Calculated properties

Q: What does HSE06-D3(BJ) on r²SCAN+rVV10 geometries give for a bilayer van der Waals heterostructure of HfS₂ on GaS in the antiparallel AbbA CbA configuration (stacking sequence read from the bottom up, capital letters denote anions, lattice-matched by strain) (remark: not checked against measurements; sensitive to the layer spacing, which this method didn't relax)?
A: The energy relative to AbbA BaC stacking is -17.58 meV per unit cell.

Q: What does r²SCAN+rVV10 give for an antiparallel bilayer of PtS2 on GaS in AbbA AcB stacking (sites lettered from the bottom, anions in capitals, strained to a common lattice) (remark: not checked against measurements)?
A: The energy relative to AbbA BaC stacking is 71.43 meV per unit cell, the interlayer spacing between the facing atomic planes is 3.765 Å and the electrostatic potential step (vacuum above minus below) is -51.4 mV.

Task: estimate the DFT (LDA) result for a bilayer van der Waals heterostructure of SnSe₂ on GaSe in the antiparallel AbbA CbA configuration (stacking sequence read from the bottom up, capital letters denote anions, lattice-matched by strain) (remark: not checked against measurements).
Answer: energy relative to AbbA BaC stacking -9.48 meV per unit cell, interlayer spacing between the facing atomic planes 2.922 Å, electrostatic potential step (vacuum above minus below) -88.1 mV, interlayer shear mode of rigid layers 17.3 cm-1 and interlayer breathing mode of rigid layers 26.6 cm-1

Task: estimate the DFT (LDA) result for an antiparallel bilayer of SnS2 on GaSe midway between AbbA BaC and AbbA CbA stacking (stacking sequence read from the bottom up, capital letters denote anions, lattice-matched by strain) (remark: not checked against measurements).
Answer: energy relative to AbbA BaC stacking 16.85 meV per unit cell, interlayer spacing between the facing atomic planes 3.077 Å and electrostatic potential step (vacuum above minus below) -113.3 mV

Task: estimate the optB86b-vdW result for an antiparallel bilayer of CdBr2 on InSe midway between AbbA BaC and AbbA CbA stacking (sites lettered from the bottom, anions in capitals, strained to a common lattice) (remark: not checked against measurements; sensitive to the choice of valence shells).
Answer: energy relative to AbbA BaC stacking 14.74 meV per unit cell and interlayer spacing between the facing atomic planes 3.234 Å

Q: What does DFT (LDA) give for an antiparallel bilayer of HfSe2 on GaSe midway between AbbA BaC and AbbA CbA stacking (stacking sequence read from the bottom up, capital letters denote anions, lattice-matched by strain) (remark: not checked against measurements)?
A: The energy relative to AbbA BaC stacking is 3.56 meV per unit cell, the interlayer spacing between the facing atomic planes is 3.130 Å and the electrostatic potential step (vacuum above minus below) is -78.8 mV.